Computed values

O_i in a-InGaZnO4 (quench rate 270 K/ps), at a site where it rests at charge 0 as a peroxide ion, with O bonded to Ga at 1.90 Å, Ga at 2.04 Å, and O bonded to In at 2.31 Å, Zn at 2.31 Å, In at 2.63 Å / HSE06 hybrid DFT (remark: a learned potential made the glass; not checked against measurements, and a related check on crystals missed; a single hole may be bound too weakly; one site in one model) / effective correlation energy U_eff: -1.17 eV
nitrogen incorporated in place of oxygen in an amorphous Ga-Zn-O network (Ga-to-Zn ratio of 1 to 5), on O site, pre-defect bond distances 1.87 Å to Ga and 2.02/2.03/2.12 Å to Zn / HSE06 hybrid DFT (remark: a learned potential made the glass; not checked against measurements, and a related check on crystals missed; a single hole may be bound too weakly; one site in one model) / effective correlation energy U_eff: 0.25 eV
H_i near the SiO2/4H-SiC interface, polar (0001) and (000-1) faces, 2.4 Å into the 4H-SiC from interface 2, the C face, (000-1), of 4H-SiC against SiO2, bonded to 1 C + 1 Si at charge +1, bonded to 1 C at charge -1 / HSE06 hybrid DFT (remark: one site in one model; this method missed its lab check) / effective correlation energy U_eff at charge state 0: 1.71 eV
vacant O site near the boundary between non-crystalline HfO2 and non-crystalline Al2O3, z = 4.1 Å into a-HfO2 (z = 0 at interface 2), bonding neighbors: 3 Hf / HSE06 hybrid DFT (remark: one site in one model; a lower structure may be missing; this method missed its lab check) / effective correlation energy U_eff at charge state +1: 0.03 eV
nitrogen incorporated in place of oxygen in an amorphous In-Zn-O network (In-to-Zn ratio of 2 to 1), on a host O site, original nearest neighbours Zn (1.96 Å), Zn (2.04 Å), In (2.13 Å) and In (2.20 Å) / DD-PBE0 (remark: a learned potential made the glass; not checked against measurements, and a related check on crystals missed; a single hole may be bound too weakly; one site in one model) / effective correlation energy U_eff: -0.16 eV
V_O near the interface of Al2O3 with cation-terminated In0.5Ga0.5As(001), 0.8 Å into the amorphous Al2O3 from interface 2, the lower cation-terminated (001) face of In0.5Ga0.5As against Al2O3, at a site bonded to 1 Al + 1 Ga + 1 In / TASK (remark: one site in one model; includes a wider rearrangement of the stack; a lower structure may be missing; the same calculation in HSE06 missed its lab check) / effective correlation energy U_eff at charge state +1: -0.54 eV
V_O near the orthorhombic Hf0.5Zr0.5O2(100)/amorphous SiO2 interface, z = 2.1 Å into a-SiO2 (z = 0 at interface 2), bonding neighbors: 2 Si / HSE06 hybrid DFT (remark: one site in one model; not converged with the cell's size; this method missed its lab check) / effective correlation energy U_eff at charge state +1: -1.80 eV
Ge vacancy near the SiO2/strained Si0.75Ge0.25(001) interface (in-plane lattice parameter of Si), 6.3 Å into Si0.75Ge0.25 from interface 1, local environment 1 Ge + 3 Si / HSE06 hybrid DFT (remark: one site in one model; a nearby site is lower; a lower state of another sort isn't counted; not converged with the cell's size; this method missed its lab check) / effective correlation energy U_eff at charge state -1: 0.38 eV